First-principles data

Q: What does HSE06 hybrid DFT give for orthorhombic CaB$_2$C$_6$ (Fmm2)?
A: The net moment is 0.00 μB/atom.